Computed values

[HSE06 on r2SCAN geometries] a-Ga-Zn-O (cation ratio Ga:Zn = 1:5), O atom (bonded to 1 Ga and 2 Zn at 1.80 to 1.90 Å), pristine, quenched model 3 (remark: such values missed their lab check; a learned potential made the glass): ¹⁷O quadrupole coupling C_Q (eQV_zz/h) = 4.75 MHz
[HSE06 on r2SCAN geometries] amorphous In-Ga-Zn oxide (In:Ga:Zn = 3:2:1), O atom (bonded to 2 In and 1 Ga; 3.20 Å from the defect) at an O vacancy (charge +2; the missing O was bonded to 4 In; nearest metals In at 2.4 Å, In at 2.4 Å, In at 2.6 Å, In at 2.7 Å and Ga at 3.3 Å) (remark: such values missed their lab check; a learned potential made the glass; includes a lasting rearrangement of the glass): ¹⁷O quadrupole coupling C_Q (eQV_zz/h) = 6.10 MHz
[HSE06 on r2SCAN geometries] amorphous In-Ga-Zn oxide (In:Ga:Zn = 1:4:1), O atom (bonded to 3 Ga; 2.29 Å from the defect) at an O vacancy (charge 0; the missing O was bonded to 1 In and 3 Ga; nearest metals Ga at 1.5 Å, Ga at 2.0 Å, Ga at 2.4 Å, In at 2.5 Å and Ga at 3.2 Å) (remark: such values missed their lab check; a learned potential made the glass): ¹⁷O quadrupole coupling C_Q (eQV_zz/h) = 4.59 MHz
[r2SCAN] a-In-Zn-O (cation ratio In:Zn = 1:2), O atom (neighbours Zn at 2.00 Å (which has 3 O), In at 2.11 Å (6 O), In at 2.20 Å (6 O), Zn at 2.38 Å (4 O); 2.7 Å from the defect) at an O vacancy holding two H (charge 0; as two H on metals; the missing O was bonded to 2 In and 2 Zn; nearest metals In at 2.1 Å, Zn at 2.2 Å, Zn at 2.4 Å, In at 2.8 Å and Zn at 3.0 Å) (remark: such values missed their lab check; a learned potential made the glass; includes a lasting rearrangement of the glass): ¹⁷O quadrupole coupling C_Q (eQV_zz/h) = -2.39 MHz, η_Q = 0.70
[HSE06 on r2SCAN geometries] amorphous phase of In-Ga-Zn-O with 5:1:6 cation stoichiometry, O atom (bonded to 1 In and 2 Zn at 1.92 to 2.11 Å), pristine, quenched model 6 (remark: such values missed their lab check; a learned potential made the glass): ¹⁷O quadrupole coupling C_Q (eQV_zz/h) = 4.65 MHz
[HSE06 on r2SCAN geometries] amorphous In-Zn oxide (In:Zn = 5:1), O atom (bonded to 2 In and 1 Zn; 1.75 Å from the defect) at interstitial H (charge +1; as a hydroxyl; nearest metals Zn at 2.4 Å, In at 2.6 Å, Zn at 2.7 Å, In at 2.7 Å and In at 2.8 Å) (remark: such values missed their lab check; a learned potential made the glass): ¹⁷O quadrupole coupling C_Q (eQV_zz/h) = -3.66 MHz
[HSE06 on r2SCAN geometries] a-In-Ga-O (cation ratio In:Ga = 3:1), O atom (bonded to 3 In; 2.82 Å from the defect) at interstitial H (charge -1; as a hydroxyl; nearest metals In at 2.5 Å, In at 2.5 Å, In at 2.6 Å, In at 2.8 Å and In at 3.2 Å) (remark: such values missed their lab check; a learned potential made the glass; metals trap two of the electrons, and in HSE06 such forms are almost never as stable as charge +1; includes a lasting rearrangement of the glass): ¹⁷O quadrupole coupling C_Q (eQV_zz/h) = 4.50 MHz
[LAK on r2SCAN geometries] amorphous phase of In-Ga-Zn-O with 5:1:3 cation stoichiometry, O atom (bonded to 2 In and 2 Zn; 3.46 Å from the defect) at an O vacancy (charge +2; the missing O was bonded to 2 In and 1 Ga; nearest metals In at 1.4 Å, In at 2.5 Å, Zn at 2.9 Å, Ga at 3.0 Å and Zn at 3.3 Å) (remark: such values missed their lab check; a learned potential made the glass; includes a lasting rearrangement of the glass): ¹⁷O quadrupole coupling C_Q (eQV_zz/h) = -2.54 MHz
[r2SCAN] amorphous phase of In-Ga-Zn-O with 2:1:3 cation stoichiometry, O atom (bonded to 3 In; 3.17 Å from the defect) at an O vacancy holding one H (charge +1; as H on metal; the missing O was bonded to 2 In and 2 Zn; nearest metals Zn at 2.0 Å, In at 2.1 Å, In at 2.4 Å, Zn at 2.5 Å and Zn at 3.5 Å) (remark: such values missed their lab check; a learned potential made the glass): ¹⁷O quadrupole coupling C_Q (eQV_zz/h) = 5.24 MHz, η_Q = 0.58
[HSE06 on r2SCAN geometries] amorphous phase of In-Ga-Zn-O with 1:1:2 cation stoichiometry, O atom (bonded to 1 In, 2 Ga and 1 Zn; 3.09 Å from the defect) at interstitial H (charge -1; as H on metal; nearest metals Ga at 1.7 Å, Zn at 2.2 Å, In at 2.2 Å, Zn at 2.8 Å and In at 3.1 Å) (remark: such values missed their lab check; a learned potential made the glass; usually not the lowest form at this charge): ¹⁷O quadrupole coupling C_Q (eQV_zz/h) = 1.32 MHz
[r2SCAN] a-In-Ga-O (cation ratio In:Ga = 1:2), O atom (bonded to 4 In; 3.46 Å from the defect) at an O vacancy holding one H (charge -1; as H on metal; the missing O was bonded to 2 In and 2 Ga; nearest metals In at 1.8 Å, Ga at 2.0 Å, In at 2.1 Å, Ga at 2.5 Å and Ga at 3.7 Å) (remark: such values missed their lab check; a learned potential made the glass; metals trap two of the electrons, and in HSE06 such forms are almost never as stable as charge +1): ¹⁷O quadrupole coupling C_Q (eQV_zz/h) = -3.30 MHz, η_Q = 0.31
[HSE06 on r2SCAN geometries] amorphous phase of In-Ga-Zn-O with 4:2:3 cation stoichiometry, O atom (bonded to 2 In and 2 Zn; 2.53 Å from the defect) at an O vacancy holding one H (charge -1; as H on metal; the missing O was bonded to 3 In and 1 Zn; nearest metals In at 2.0 Å, In at 2.0 Å, Zn at 2.3 Å, In at 2.7 Å and Zn at 3.2 Å) (remark: such values missed their lab check; a learned potential made the glass; it may ionize in a larger cell; metals trap two of the electrons, and in HSE06 such forms are almost never as stable as charge +1): ¹⁷O quadrupole coupling C_Q (eQV_zz/h) = -3.81 MHz
[HSE06 on r2SCAN geometries] amorphous phase of In-Ga-Zn-O with 3:1:1 cation stoichiometry, O atom (bonded to 2 In and 1 Zn; 3.51 Å from the defect) at an O vacancy (charge 0; the missing O was bonded to 4 In; nearest metals In at 1.8 Å, In at 1.9 Å, In at 2.3 Å, In at 2.8 Å and Zn at 3.8 Å) (remark: such values missed their lab check; a learned potential made the glass; the structure isn't a minimum in HSE06; includes a lasting rearrangement of the glass): ¹⁷O quadrupole coupling C_Q (eQV_zz/h) = 5.83 MHz
[HSE06 on r2SCAN geometries] a-In-Ga-O (cation ratio In:Ga = 2:1), O atom (bonded to 1 In and 3 Ga; 3.69 Å from the defect) at an O vacancy (charge +2; the missing O was bonded to 1 In and 2 Ga; nearest metals Ga at 2.1 Å, In at 2.2 Å, Ga at 2.6 Å, Ga at 2.8 Å and In at 3.6 Å) (remark: such values missed their lab check; a learned potential made the glass; includes a lasting rearrangement of the glass): ¹⁷O quadrupole coupling C_Q (eQV_zz/h) = 4.13 MHz
[HSE06 on r2SCAN geometries] a-Ga-Zn-O (cation ratio Ga:Zn = 1:1), O atom (bonded to 2 Ga and 1 Zn; 3.17 Å from the defect) (the lower in coupling of 2 such) at an O vacancy (charge +2; the missing O was bonded to 2 Ga and 1 Zn; nearest metals Ga at 1.9 Å, Zn at 2.0 Å, Ga at 2.7 Å, Ga at 3.3 Å and Zn at 3.4 Å) (remark: such values missed their lab check; a learned potential made the glass): ¹⁷O quadrupole coupling C_Q (eQV_zz/h) = 5.49 MHz
[HSE06 on r2SCAN geometries] a-Ga-Zn-O (cation ratio Ga:Zn = 5:1), O atom (bonded to 4 Ga; 2.83 Å from the defect) at an O vacancy holding two H (charge 0; as two H on metals; the missing O was bonded to 3 Ga; nearest metals Ga at 1.9 Å, Ga at 2.1 Å, Ga at 2.6 Å, Ga at 3.0 Å and Ga at 3.4 Å) (remark: such values missed their lab check; a learned potential made the glass): ¹⁷O quadrupole coupling C_Q (eQV_zz/h) = 3.14 MHz